Compound & Symmetry & Case & Theory & Remark & Result \\
\hline
W in place of one Si atom 3.4 Å below the Si/Ti-terminated TiSi(210) surface & - & axes b < c < a & RPBE on rescaled rev-vdW-DF2 geometries & the same calculation in rev-vdW-DF2 missed its lab check on pure metals & substitution energy (W taken from solid W, Si returned to solid Si) 3.05 eV; segregation energy (from the like site 5.0 Å deep, negative if this site is favored) -0.07 eV \\
hexagonal La2O3 & P-3m1 & Ge on La's site, charge 0, spin 1/2, about C3v symmetry, nucleus: La with 7 O at 2.36 to 2.76 Å, 3.91 Å from the atom with the most spin, mean of 6 alike & HSE06 & this charge is never the stable one & net spin on the atom (in its Voronoi cell) 0.004 electrons; net d spin on the atom (in its PAW sphere) 0.002 electrons; net f spin on the atom (in its PAW sphere) 0.001 electrons \\
thermal (plasma-free) ALD of Pt on Pt(111), Pt(CH$_{2}$CHCH$_{2}$)$_{2}$ + NH$_{3}$ chemistry & - & doses: 10 Pa for 2 s then 100 Pa for 10 s, with 5 s purges & a mean-field microkinetic model on r²SCAN+rVV10//rev-vdW-DF2 (worse than guessing on published processes) & this model missed its lab check; the precursor already loosens a ligand as it lands; the model has no sink for the precursor's carbon, so any that stays limits growth; unlimited, CVD-like growth from an endless supply of gas, with solid C favoured & net Pt growth per cycle (100 °C) 17 atoms/nm²; net Pt growth per cycle (200 °C) 6200 atoms/nm² \\
monoclinic ZrO$_{2}$ & P2$_{1}$/c, no. 14 & (Si$_{\mathrm{Zr}}$–Sr$_{\mathrm{Zr}}$) defect complex, charge -2 & r2SCAN & - & Bader charge of O (one atom 0.5 Å from the defect's centre) -1.51 e; Bader charge of Zr (one atom 2.5 Å from the defect's centre) 2.62 e; Bader charge of O (one atom 2.7 Å from the defect's centre) -1.51 e; Bader charge of O (one atom 2.8 Å from the defect's centre, the lower in value of 2 sorts there) -1.35 e; Bader charge of O (one atom 2.8 Å from the defect's centre, the higher in value of 2 sorts there) -1.29 e; Bader charge of O (one atom 2.9 Å from the defect's centre, the lower in value of 2 sorts there) -1.48 e \\
hydroxyl-covered anatase TiO$_{2}$(001) with a terminal OH density of 4.7 × 10¹⁴ cm⁻² & - & O atom (in C2H7O3Ti; bonded to H and Ti; accepting an H bond from O, donating an H bond to O) of the adsorbed product of the step O-Ti(OMe)3* + H2O → O-Ti(OH)(OMe)2* + MeOH (earlier: Ti(OMe)4 monomer binds at O-H and loses OMe as MeOH), coverage 0.78 per nm² & r²SCAN ΔSCF on r²SCAN+rVV10 geometries & its lab check passed, but had no case like this; the real surface's full reconstruction is left out; the product may have lower forms & core-level O 1s binding energy (from the vacuum level of the adsorbate-free surface, calibrated to one measured line) 536.72 eV; core-level O 1s binding-energy shift (relative to the substrate's own line) 1.07 eV; initial-state part of the O 1s shift (relative to the substrate's own line) -0.26 eV; final-state (screening) part of the O 1s shift (relative to the substrate's own line) 1.33 eV \\
second transition state in the aqueous cleavage of the Si-O bond of Si(SiH3)3-OH (a cluster model of silicon) by OH⁻ & - & 3 further explicit waters, etchant at 1 mol/L, associative path; at this point: Si-O breaks & B3LYP-D4/C-PCM & - & Si-O distance (bond to the leaving group) 2.472 Å; magnitude of the imaginary frequency 88 cm-1 \\
S-decorated V_O near the interface between the (001) face of monoclinic HfO$_{2}$ and amorphous SiO$_{2}$ & - & 0.2 Å into the monoclinic HfO2 from interface 1 & r2SCAN & one site in one model; the defect moves or rebonds away from this site; includes a wider rearrangement of the stack; the same calculation in HSE06 missed its lab check & transition level above valence band of monoclinic HfO2 (+2/0) 1.64 eV \\
TaC & Fm$\bar{3}$m, no. 225 & freestanding 0.39 nm (111) film, 3 atomic layers, both faces Ta-terminated & RPBE on rescaled r²SCAN geometries & this method missed its lab check on elements' work functions & work function 4.64 eV \\
reaction Cu(hfac)(cod)* → Cu(CF3C(O)CC(CF3)O)(cod)* + H* on Al-terminated θ-CuAl2(001) precovered with 3.8 CH3 per nm² & - & 1.83 nm² cell, cod: 1,5-cyclooctadiene, hfac: hexafluoroacetylacetonate & harmonic transition-state theory on RPBE//rev-vdW-DF2 & the surface itself rearranges; a bond is so stretched that an adsorbate may be little more than its pieces; an adsorbed state may be short-lived; it may split as it lands; the search may have missed a lower arrangement of the layer; may be too fast, as any rise to the separated fragments isn't counted & log10 of the forward rate constant in s⁻¹ (200 °C) -8.8; log10 of the forward rate constant in s⁻¹ (300 °C) -4.8; log10 of the forward rate constant in s⁻¹ (400 °C) -2.0 \\
amorphous indium gallium zinc oxide with an atomic ratio of In:Ga:Zn = 1:2:1 & - & O atom (bonded to 2 Ga; to 1 In and 2 Ga without the defect; 1.99 Å from the defect) at interstitial H (charge -1; as a hydroxyl; nearest metals Zn at 2.5 Å, Ga at 2.5 Å, Ga at 2.6 Å, Zn at 2.9 Å and Ga at 3.1 Å) & r2SCAN & not checked against measurements; a learned potential made the glass; it may ionize in a larger cell; metals trap two of the electrons, and in HSE06 such forms are almost never as stable as charge +1; includes a lasting rearrangement of the glass; without the cell's charged background, about 0.2 eV higher per unit of positive charge; with the core hole its sign may differ & initial-state O 1s binding-energy shift (relative to its element's mean in the defect-free film) -0.93 eV; initial-state O 1s binding-energy shift (relative to the same atom without the defect) -0.77 eV \\
GaN & - & (Mn$_{\mathrm{Ga}}$–Li$_{\mathrm{i}}$) defect complex, charge 0, spin 5/2, about Cs symmetry, nucleus: Mn with 4 N at 1.99 to 2.15 Å and 1 Li at 2.31 Å, part of the defect and with the most spin & HSE06 & - & net spin on the atom (in its Voronoi cell) 4.529 electrons; net s spin on the atom (in its PAW sphere) 0.033 electrons; net p spin on the atom (in its PAW sphere) 0.072 electrons; net d spin on the atom (in its PAW sphere) 4.282 electrons \\
outward migration of fluorine at the Ni/Si-terminated (111) surface of NiSi & - & axes b < a < c, the most weakly bound atom of an adsorbed layer of 10.4 F atoms/nm² (8 per cell), with the others left on the surface, from its most stable site 2.15 to 4.3 Å deep to that up to 2.15 Å deep & RPBE on rescaled rev-vdW-DF2 geometries & not checked against measurements; a host atom moved far off its site; the saddle leads to a state with a displaced host atom; not the effective barrier, as the route passes a lower minimum that would trap the atom & energy of the saddle point relative to the starting site (without zero-point energy) 0.86 eV \\
HfO$_{2}$ (polar orthorhombic, Pca2_1) with La on 6.25% of cation sites and O-site vacancies of which 1.56% of O sites are compensating and 3.12% uncompensated & - & stress-free, one quasi-random Hf30La2O61 cell & r2SCAN & not checked against measurements & theoretical band gap (counting any defect levels) 0.7 eV \\
bimolecular gas-phase exchange GaF$_{3}$ + GeH$_{4}$ → GaHF$_{2}$ + GeH$_{3}$F & - & - & transition-state theory with Eckart tunneling on ωB97M-V//ωB97X-D3(BJ) & not checked against measurements & log10 of the reaction probability per collision (100 °C, high-pressure limit) -6.9; log10 of the reaction probability per collision (200 °C, high-pressure limit) -6.1; log10 of the reaction probability per collision (300 °C, high-pressure limit) -5.6; log10 of the reaction probability per collision (400 °C, high-pressure limit) -5.2 \\
amorphous In-Ga-Zn oxide (In:Ga:Zn = 3:1:1) & - & Zn atom (bonded to 4 O; 2.76 Å from the defect) at interstitial H (charge -1; as a hydroxyl; nearest metals Ga at 2.5 Å, In at 2.6 Å, In at 2.7 Å, Zn at 2.8 Å and In at 2.8 Å) & r2SCAN & such values missed their lab check; a learned potential made the glass; it may ionize in a larger cell; metals trap two of the electrons, and in HSE06 such forms are almost never as stable as charge +1 & quadrupole coupling C_Q of ⁶⁷Zn -19.6 MHz; field-gradient asymmetry η 0.09 \\
amorphous In-Ga-Zn oxide (In:Ga:Zn = 5:1:3) & - & O atom (bonded to 3 In and 1 Zn; 2.76 Å from the defect) at an O vacancy holding one H (charge -1; as H on metal; the missing O was bonded to 2 In and 2 Zn; nearest metals Zn at 1.7 Å, Zn at 2.0 Å, In at 2.3 Å, In at 2.4 Å and Ga at 3.5 Å) & HSE06 on r²SCAN geometries & such values missed their lab check; a learned potential made the glass; it may ionize in a larger cell; metals trap two of the electrons, and in HSE06 such forms are almost never as stable as charge +1 & quadrupole coupling C_Q of ¹⁷O 5.73 MHz \\